Simulation summary

Within PBE0-D3(BJ)/SMD//B3LYP-D4 with no outer waters and a literature proton hydration energy, the electrode reaction [Ru(OH)$_{3}$(H$_{2}$O)$_{3}$]⁺ + e⁻ = [Ru(OH)$_{3}$(H$_{2}$O)$_{3}$] in aqueous solution (remark: the same calculation in ωB97M-V/SMD missed its lab check; the method's mean absolute error on like measurements is 0.38 V) is found to have an E° vs SHE of 0.31 V. the aqueous half-reaction [SnCl2(OH)2(H2O)2] + 2 H⁺ + 2 e⁻ ⇌ [SnCl2(H2O)2] + 2 H2O was studied in r2SCAN-D4/SMD//B3LYP-D4 with 12 explicit outer waters (remark: the method's mean absolute error on like measurements is 0.30 V), where its E° vs SHE equals 0.05 V. the aqueous half-reaction [WO(OH)2(H2O)3]²⁺ + H⁺ + e⁻ ⇌ [WO(OH)(H2O)4]²⁺ was studied in ωB97M-V/SMD//B3LYP-D4 with no outer waters (remark: this method missed its lab check; the method's mean absolute error on like measurements is 0.49 V), where its E° vs SHE equals 0.15 V. Within PBE0-D3(BJ)/SMD//B3LYP-D4 with no outer waters and a literature proton hydration energy, the aqueous half-reaction [Co(OH)(H2O)5]²⁺ + e⁻ ⇌ [Co(OH)(H2O)5]⁺ (remark: the same calculation in ωB97M-V/SMD missed its lab check; the method's mean absolute error on like measurements is 0.38 V) is found to have an E° vs SHE of 1.99 V. Within ωB97M-V/SMD//B3LYP-D4 with 12 explicit outer waters, the aqueous half-reaction [Au(H2O)4]³⁺ + 2 e⁻ ⇌ [Au(H2O)2]⁺ + 2 H2O (remark: the method's mean absolute error on like measurements is 0.19 V) is found to have an E° vs SHE of 1.46 V. Within ωB97M-V/C-PCM//B3LYP-D4 with no outer waters and a literature proton hydration energy, the aqueous half-reaction [SnF4(H2O)2] + 2 e⁻ ⇌ [SnF4]²⁻ + 2 H2O (remark: the same calculation in ωB97M-V/SMD missed its lab check) is found to have an E° vs SHE of -0.05 V. the aqueous half-reaction [SbOF(OH)4]²⁻ + 2 H⁺ + 2 e⁻ ⇌ [SbF(OH)4]²⁻ + H2O was studied in ωB97M-V/SMD//B3LYP-D4 with no outer waters (remark: this method missed its lab check; the method's mean absolute error on like measurements is 0.49 V), where its E° vs SHE equals 0.34 V. the aqueous half-reaction [VOCl(OH)(H2O)2] + H2O + H⁺ + e⁻ ⇌ [VCl(OH)2(H2O)3] was studied in ωB97M-V/C-PCM//B3LYP-D4 with no outer waters (remark: the same calculation in ωB97M-V/SMD missed its lab check), where its E° vs SHE equals 0.53 V.